DFT results

## orthorhombic Sr2GeO4 [Ama2]
r2SCAN+D3(BJ)-ATM results
remark: without LO-TO splitting
ω_max(Γ): 751 cm-1